| compound | space group | case | method | density of states within about 0.4 eV of the Fermi level [states/eV per atom] |
|---|---|---|---|---|
| Pb3Si13 | R3m | at 2 GPa | PBEsol | 0.176 |